Computed values

## monoclinic PdAu2Sn2 (001) (space group C2/c, monoclinic), 13.1 Å film
DFT-PBEsol results
work function: 4.64 eV